{"compound": "Hf(NH2)I3/HfN(100) with mixed Hf/N termination", "method": "rev-vdW-DF2", "remark": "this method missed its lab check", "formation energy referenced to solid Hf and gas-phase HI, NH3 and H2 [eV]": -9.13}
{"compound": "Zn substituting for Hf near the a-HfO2/a-InGaZnO4 interface", "system": "a-HfO2, 2.6 Å from interface 2, 6-fold O-coordinated site, E_F = VBM of a-InGaZnO4, μ referenced to hcp Zn and hcp Hf", "method": "HSE06", "remark": "one site in one model; a hybrid's energy for a metal is a doubtful reference; not checked against measurements", "E_form(q = -1) [eV]": 10.97, "E_form(q = -2) [eV]": 12.41}
{"compound": "N on O's site in amorphous Ga-Zn oxide (Ga:Zn = 5:1)", "system": "at an O site originally bonded to Ga at 1.84 Å, Ga at 1.88 Å, Ga at 1.90 Å, Fermi level at the conduction band minimum, against ½N2 and ½O2", "method": "HSE06 (relaxed in HSE06)", "remark": "a learned potential made the glass; not checked against measurements, and a related check on crystals missed; one site in one model", "E_form, charge state +1 [eV]": 6.46, "E_form, charge state 0 [eV]": 4.48, "E_form, charge state -1 [eV]": 3.05}
{"compound": "interstitial hydrogen near the interface between nitrided SiO2 and 4H-SiC(11-20)", "system": "1.4 Å into the amorphous SiO2 from interface 1, bonded to 1 N at charge +1, bonded to 1 Si at charge -1, Fermi level at the VBM of 4H-SiC, against H2 molecules", "method": "HISS", "remark": "one site in one model; not checked against measurements", "E_form(q = -1) [eV]": 4.24}
{"compound": "interstitial O near the β-Ga2O3(-201)/a-Al2O3 interface", "system": "3.1 Å into the amorphous Al2O3 from interface 1, bonded to 2 Al + 1 O at charge +2, bonded to 3 Al at charge -2, Fermi level at the VBM of β-Ga2O3, against O2 molecules", "method": "HISS", "remark": "one site in one model; its depth differs with its charge; not checked against measurements", "E_form(q = +2) [eV]": -3.08, "E_form(q = +1) [eV]": -1.50, "E_form(q = -1) [eV]": 5.35}
{"compound": "interstitial hydrogen close to the interface of o-HfO2(100) with amorphous SiO2", "system": "1.0 Å into the amorphous SiO2 from interface 2, bonded to 1 O at charge +1, bonded to 1 Hf + 1 Si at charge -1, Fermi level at the VBM of orthorhombic HfO2, against H2 molecules", "method": "HISS", "remark": "one site in one model; not checked against measurements", "E_form(q = +1) [eV]": -5.15, "E_form(q = -1) [eV]": 5.32}
{"compound": "interstitial O in amorphous InGaZnO4 of low density (5.53 g/cm³)", "system": "at a site where it rests at charge 0 as a peroxide ion, with O bonded to Zn at 2.06 Å, Ga at 2.28 Å, In at 2.38 Å, and O bonded to Zn at 2.01 Å, In at 2.19 Å, Fermi level at the conduction band minimum, against ½O2", "method": "HISS", "remark": "a learned potential made the glass; not checked against measurements, and a related check on crystals missed; a single hole may be bound too weakly; one site in one model", "E_form, charge state -1 [eV]": -0.74}
{"compound": "CH2 on the (111) surface of rhodium precovered with 6.0 chlorine atoms per nm²", "system": "1.01 nm² surface supercell", "method": "rev-vdW-DF2", "remark": "this method missed its lab check on clean surfaces", "formation energy ΔE_f with respect to gaseous CH4 and H2 [eV]": 1.07, "adsorption energy difference from the bare surface (positive if weaker) [eV]": 0.40}
{"compound": "SiH2I on the Si-terminated tetragonal MoSi2(112) surface at an initial F coverage of 14.5 atoms/nm²", "system": "1.24 nm² surface supercell", "method": "r2SCAN+rVV10//rev-vdW-DF2", "remark": "the same calculation in rev-vdW-DF2 missed its lab check on clean surfaces; the surface itself rearranges; the layer rearranges into a higher form than its reference, and a lower one may exist; the layer has a lower arrangement that the search missed; may include a further rebuilding of the surface", "formation energy referenced to gas-phase SiH4, HI and H2 [eV]": -1.04, "adsorption energy difference from the bare surface (positive if weaker) [eV]": 0.78}
{"compound": "atomic H adsorbed on Al/Rh-terminated RhAl(110) precovered with 7.9 H per nm²", "system": "1.01 nm² cell", "method": "optB88-vdW//rev-vdW-DF2", "remark": "the same calculation in rev-vdW-DF2 missed its lab check on clean surfaces", "formation energy referenced to gas-phase H2 [eV]": -0.01, "adsorption energy difference from the bare surface (positive if weaker) [eV]": 0.42}
{"compound": "interstitial H near the interface of Si4O5N2 on Si(001)", "system": "0.0 Å into the amorphous Si4O5N2 from interface 1, bonded to 1 Si at charge +1, bonded to 1 Si at charge -1, Fermi level at the VBM of Si, against H2 molecules", "method": "r²SCAN", "remark": "one site in one model; includes a wider rearrangement of the stack; not converged with the cell's size; not checked against measurements", "E_form(q = -1) [eV]": 0.62}
{"compound": "NH2NH adsorbed on Mo(321) precovered with 12.6 NH per nm²", "system": "1.11 nm² cell", "method": "RPBE//rev-vdW-DF2", "remark": "the same calculation in rev-vdW-DF2 missed its lab check on clean surfaces", "formation energy ΔE_f with respect to gaseous NH3 and H2 [eV]": 1.15, "adsorption energy difference from the bare surface (positive if weaker) [eV]": 0.61}